First-principles data

crystal	space group	method	remark	energy of mixing from KBi2 and KPb2 in the Fd-3m structure [meV/atom]
K2Bi3Pb	R-3m	DFT-PBEsol	doubtful: the cell and its end members may not have kept one structure	-0.196